{"compound": "O5RuTi2", "space_group": "Pmn2_1", "method": "r²SCAN+U", "largest local moment [Bohr magnetons]": 1.07}
{"compound": "CaSiO2", "space_group": "P-1", "method": "DFT-r2SCAN", "ΔEf [eV/atom]": -2.81}
{"compound": "CFeSc", "space_group": "P4_2/mmc", "method": "DFT-r2SCAN", "ΔEf [eV/atom]": -0.29}
{"compound": "O6SSr3", "space_group": "P2_1/c", "method": "DFT-r2SCAN", "calculated energy gap [eV]": 4.10}
{"compound": "GeS3Se", "space_group": "Pna2_1", "method": "r²SCAN+rVV10", "ΔEf [eV/atom]": -0.20}
{"compound": "Ca2Se4Ti", "space_group": "C2/m", "method": "DFT-r2SCAN", "density [g/cc]": 4.10, "ΔE vs. competing phases [meV atom⁻¹]": 171, "cohesive energy [eV/atom]": 4.42}
{"compound": "Li8TiP4", "space_group": "P42mc", "method": "DFT-r2SCAN", "ΔEf [eV/atom]": -0.89}
{"compound": "B6LaMn2", "space_group": "Immm", "method": "DFT-r2SCAN", "mean atomic volume [Å3/atom]": 9.7}
{"compound": "MoN6Zr3", "space_group": "Ia-3", "method": "DFT-r2SCAN", "density [g/cc]": 6.05, "ΔE vs. competing phases [meV atom⁻¹]": 88, "cohesive energy [eV/atom]": 6.45}
{"compound": "Bi2FeO6Pd", "space_group": "P2_1/c", "method": "r²SCAN+U+rVV10", "calculated smallest direct band-gap energy Eg,dir [eV]": 0.69}
{"compound": "BiCu3O4", "space_group": "P2_1/m", "method": "r²SCAN+rVV10", "largest local moment [Bohr magnetons]": 0.58, "saturation magnetization [T]": 0.00, "energy of the lowest non-ferromagnetic order relative to the ferromagnetic state [meV per magnetic atom]": -55}
{"compound": "MgMn3O4", "space_group": "P-43m", "method": "r²SCAN+U", "calculated smallest direct band-gap energy Eg,dir [eV]": 1.46}
{"compound": "SrCuAsF7", "space_group": "P21/c", "method": "r²SCAN+rVV10", "largest local moment [Bohr magnetons]": 0.76, "saturation magnetization [T]": 0.00, "energy of the lowest non-ferromagnetic order relative to the ferromagnetic state [meV per magnetic atom]": -1}
{"compound": "BiFeO6Sr2", "space_group": "P2_1/m", "method": "spin-polarised G₀W₀@r²SCAN", "energy of the lowest unoccupied d state above the CBM (G0W0 from r2SCAN) [eV]": 0.70}
{"compound": "Li3YMn2Zr2N6", "space_group": "Cm", "method": "DFT-r2SCAN", "elastic shear modulus [GPa]": 94, "elastic modulus [GPa]": 230}
{"compound": "Au3LaNi2Sb4", "space_group": "P2_1/m", "method": "r²SCAN+rVV10", "density [g/cc]": 10.56, "ΔE vs. competing phases [meV atom⁻¹]": 93, "cohesive energy [eV/atom]": 4.05, "electronic density of states at the Fermi level N(EF) [per eV per atom]": 0.37}